Computed values

an isolated pair of neutral Be and La atoms (lowest electronic state found, the interaction energy over the bare nuclei's repulsion) was studied in scalar-relativistic r²SCAN (remark: not checked against measurements; r2SCAN's free La atom has a configuration that isn't the lowest in CCSD(T)), where its screening function φ(1.3 Å) equals 0.00603, its screening function φ(1.4 Å) equals 0.00426, its screening function φ(1.5 Å) equals 0.00304, its screening function φ(1.6 Å) equals 0.00221, its screening function φ(1.8 Å) equals 0.00105 and its screening function φ(2 Å) equals 0.000225.
A Zn atom (neighbours O at 1.94, 2.02 and 2.02 Å; nearest metal Zn at 2.73 Å; 1.82 Å from the defect) at an O vacancy (charge +1; the missing O was bonded to 1 Ga and 2 Zn; nearest metals Zn at 1.7 Å, Zn at 1.8 Å, Ga at 2.5 Å, Zn at 2.7 Å and Zn at 2.8 Å) in amorphous gallium-zinc oxide (1:5 Ga:Zn) was studied in HSE06 on r²SCAN geometries (remark: a learned potential made the glass; this form is never the stable one in HSE06), where its l = 0 component of the spin population in the atom's PAW augmentation sphere equals 0.051 electrons, its p-orbital spin population in the atom's PAW sphere equals 0.053 electrons and its d component of the site-projected spin magnetisation (PAW sphere) equals 0.013 electrons.
rhenium at the Mo(110)//bcc Ta(110) coincidence interphase boundary (0.63 nm² of interface per solute atom, supercell with 9:8 surface cells, rotation angle 19.5°, in-plane strains in Ta of 1.1% and 1.1%) was studied in PBEsol (remark: the same calculation in r2SCAN missed its lab check; an idealized interface, with no sites tried inside the Ta; an atom of the conductor has entered the other material), where its solute-induced change in the work of separation per solute atom in the Rice-Wang model, solute on the Mo side after fracture (negative = embrittling) equals 0.27 eV.
tBuNH2 adsorbed on Ru(0001), with a quarter layer of O in hcp hollows (2×2) (coverage 0.99 per nm², intact) was studied in rev-vdW-DF2 (remark: not checked against measurements), where its ΔE_ads (negative means binding) equals -1.57 eV.
An O atom (bonded to 2 Si at 1.61 to 1.62 Å with an angle of 141°; 1.7 Å into the amorphous SiO2 from the Si/SiO2 interface at the channel's lower face) in a stack of HfO2/SiO2:N/Si(001) was studied in HSE06 (remark: one small model of the interface), where its O IAO charge (ground state) equals -0.93 e.
gaseous RuO3F⁻ (triplet, anion of: fluorotrioxoruthenium) was studied in B2GP-PLYP-D3(BJ)//ωB97X-D3(BJ) (remark: the singlet is spin-contaminated, so the true gap is probably about twice this), where its singlet–triplet splitting ΔE_ST (singlet minus triplet, no ZPE) equals 0.44 eV.
Within r²SCAN-D4//ωB97X-D3(BJ), electron-impact ion-pair formation from gas-phase CF2Cl giving CFCl⁺ and F⁻ (remark: not checked against measurements) is found to have a thermochemical threshold at 0 K of 10.79 eV.
Within B3LYP-D4/C-PCM, the aqueous cleavage of the Si-C bond of SiF3-CH2SiH3 (a cluster model of SiC or SiCO) by HF (3 further explicit waters, etchant at 1 mol/L, associative path) (remark: this method missed its lab check) is found to have a ΔG at 25 °C from the lower to the upper of the two points defining the ωB97M-V barrier of 153.7 kJ mol⁻¹.
Within rev-vdW-DF2, Al(N(CH3)2)Cp adsorbed on Al-terminated γ-TiAl(110) is found to have a q_ads (Bader) of -0.74 e, a ΔΦ (after minus before adsorption) at one adsorbate per 1.37 nm² of -0.57 eV and an upper end of the adsorbate's harmonic vibrational spectrum of 3137 1/cm.
single Sc atom on freestanding graphene with a V3 defect was studied in HSE06+rVV10 on r²SCAN+rVV10 geometries (remark: the same calculation in r2SCAN+rVV10 missed its lab check), where its adsorption energy at the most stable site, relative to the isolated atom (positive = bound) equals 7.16 eV, its penetration transition-state energy vs. free atom equals -7.12 eV, its energy relative to an adatom on the pristine sheet at its deepest site equals -5.96 eV and its energy relative to an adatom on the pristine sheet at the transition state for passing through equals -5.92 eV.
Within r²SCAN + a Boltzmann size-effect model, D022 Ni3V (space group I4/mmm) ((101) single crystal, transport along [010], fully diffuse surface scattering (p = 0)) (remark: not checked against measurements; its bulk resistivity comes from a calculation that missed its lab check) is found to have an electrical resistivity at T = 295 K for a square cross-section interconnect line with 5 nm width of 33.8 uOhm cm, an electrical resistivity at T = 295 K for a square cross-section interconnect line with 10 nm width of 24.3 uOhm cm and an electrical resistivity at T = 295 K for a square cross-section interconnect line with 20 nm width of 19.1 uOhm cm.
An Ir interstitial defect in monoclinic hafnium(IV) oxide (charge +3, atom: Ir with 6 O at 2.03 to 2.17 Å and 2 Hf at 2.60 Å, part of the defect) was studied in r²SCAN ΔSCF (remark: such values missed their lab check, which had only other elements; the frozen core may make Ir's shifts too large), where its Ir 4f BE shift referenced to the iridium-on-hafnium defect with charge -1 equals 2.04 eV, its initial-state contribution to the Ir 4f core-level shift relative to substitutional Ir on the Hf site in charge state -1 equals 2.32 eV and its final-state relaxation contribution to the Ir 4f BE shift (reference: Ir on the Hf sublattice at charge -1) equals -0.28 eV.
Within HISS, Hg substituting for Ga in beta-gallium sesquioxide (gallium site having 6 oxygen neighbours, mean distance 2.00 Å, excess of spin-up over spin-down worth 2 μB at charge +1 and 1 μB at charge 0) (remark: such values missed their lab check) is found to have a classical (Franck-Condon) emission energy for radiative electron capture at charge +1 of 2.90 eV and an optical ionization energy (vertical) for electron detrapping from charge 0 of 4.76 eV.
Fe on C's site in 3C-SiC (space group F-43m) (neutral, Fe relaxed off the site, like an interstitial beside a vacancy, 1e20 defects/cm³) was studied in PBEsol (partly with r²SCAN force constants) + T-matrix and Boltzmann transport (remark: the same calculation in r2SCAN missed its lab check; may not be converged in the phonon mesh; from a small supercell, whose images affect the defect strongly; rough, as a distortion around the defect is nearly unstable), where its κ_lat at 300 K with the defects modeled as pure mass disorder equals 258 W m⁻¹ K⁻¹ and its κ_lat at 300 K with the defect modeled as a pure force-constant perturbation equals 176 W m⁻¹ K⁻¹.
gaseous AlHMe (name: hydrido(methyl)aluminium) was studied in ωB97X-D3(BJ), where its Hirshfeld charge on Al equals 0.35 e, its q_Hirshfeld(terminal H on central Al) equals -0.17 e, its methyl ligand Hirshfeld charge q(Me) equals -0.18 e, its spin population (Hirshfeld) of the aluminum atom equals 0.80, its net Hirshfeld spin population at the lone H ligand of the central Al equals 0.09 and its Hirshfeld spin population on the methyl ligand equals 0.11.
Within HSE06 on r²SCAN+rVV10 geometries, a free-standing (-101) film of 8 cation layers cut from monoclinic (P21/c) Hf0.5Zr0.5O2 (Hf and Zr in alternate planes, at +1.5% biaxial strain, bare) (remark: not checked against measurements; the k-mesh can miss a band edge) is found to have an EA (bulk band edge, mean of both faces) of 1.83 eV.
ZnO (space group P63mc) doped with 1.2×10²¹ cm⁻³ Lu (2.78% of the Zn sublattice) (periodically repeated neutral dopants, lattice constants fixed at the undoped r2SCAN values, no SOC) was studied in LAK on r²SCAN geometries (remark: not checked against measurements), where its number of delocalised electrons contributed per dopant equals 1.
perovskite SrTiO3 with 1 Hf for Ti in 4 formula units ((111) film at +2% biaxial strain, space group P1) was studied in LDA (remark: not checked against measurements; for one orientation of the dopants), where its strain energy referenced to the fully relaxed, stress-free cell equals 45.5 meV per formula unit and its average biaxial stress (+ tensile, − compressive) equals 6.1 GPa.
One impact of a neutral 50 eV Ar atom on Si(100)-(2×1), with one Br on each dimer atom (incident along the normal, on a line that passes 0.53 Å from Si 2.5 Å below the top and 1.39 Å from Si 3.8 Å below the top, slab at 0 K, at the moment of the greatest force on the projectile) was studied in PBEsol on r²SCAN geometries (remark: not checked against measurements; one trajectory, not a mean), where its potential energy referenced to the undisturbed surface and a distant projectile equals 23.41 eV.
Within r²SCAN-D4//ωB97X-D3(BJ), the appearance of F⁺ from gaseous C2H3F under electron impact (co-products: C2H3 + 2 e⁻) (parent molecule: fluoroethylene) is found to have a thermochemical threshold at 0 K of 22.71 eV.
Within transition-state theory on ωB97M-V//PBE0-D3(BJ), the gas-phase reaction WCp2H2 + H2O → WCpH2(OH) + CpH (remark: not checked against measurements; the barrier from the reactants' complex may be much higher) is found to have a common logarithm of the pseudo-unimolecular rate constant in s⁻¹ at 200 °C with the co-reactant at 100 Pa of -17.8, a common logarithm of the pseudo-unimolecular rate constant in s⁻¹ at 300 °C with the co-reactant at 100 Pa of -14.2 and a common logarithm of the pseudo-unimolecular rate constant in s⁻¹ at 400 °C with the co-reactant at 100 Pa of -11.7.
Within r2SCAN, shear displacement by [001] across the (100) plane in TiRu (space group Pm-3m) (remark: not checked against measurements) is found to have an unstable stacking energy, atoms relaxed only perpendicular to the fault plane of 2641 mJ/m², a fraction of the full slip at which the generalized stacking fault energy peaks, relaxed only along the normal of 0.5 and an ideal shear strength (atoms relaxed only normal to the slip plane) of 28.45 GPa.
I loss from MoO2I2* to give MoO2I* and I* on the Si-terminated (10-11) facet of hexagonal-phase MoSi2 was studied in rev-vdW-DF2 (remark: it probably has a faster way to split), where its TS Mo···I distance (bond cleavage) equals 3.57 angstrom, its imaginary frequency of the transition state (magnitude, rigid slab) equals 24 1/cm, its Bader charge on the adsorbate in the transition state (net) equals -2.04 e and its ZPVE correction to the forward barrier height equals 0.00 eV.
An O atom (bonded to 1 In and 3 Zn; 3.39 Å from the defect) at interstitial H (charge +1; as a hydroxyl; nearest metals Zn at 2.5 Å, In at 2.5 Å, Zn at 2.8 Å, In at 2.8 Å and Zn at 2.8 Å) in amorphous In-Ga-Zn-O (In:Ga:Zn = 1:3:6) was studied in r2SCAN (remark: such values missed their lab check; a learned potential made the glass), where its ¹⁷O NMR quadrupolar coupling parameter C_Q equals -2.29 MHz and its electric field gradient asymmetry parameter equals 0.68.